Calculated properties

formula	space group	functional	result
SrNiSi3	Fmm2	SG4	average DOS within approximately ±0.4 eV of the Fermi level 0.305 states/eV per atom
Zr6Cr3Ir2Pt	Cmmm	AM05	average DOS within approximately ±0.4 eV of the Fermi level 0.823 states/eV per atom; DOS spin polarization near E_F -35.62 %; maximum local spin moment 1.216 μ_B
Y5ScSe3S3	Cm	r2SCAN+rVV10	average DOS within approximately ±0.4 eV of the Fermi level 0.244 states/eV per atom; enthalpy of mixing ΔH_mix from the R3m end members Sc2SeS and Y2SeS 18.74 meV per atom
HfZr2N	C2	HSE12s	average DOS within approximately ±0.4 eV of the Fermi level 0.385 states/eV per atom; enthalpy of mixing ΔH_mix from the P6322 end members Hf3N and Zr3N -1.004 meV per atom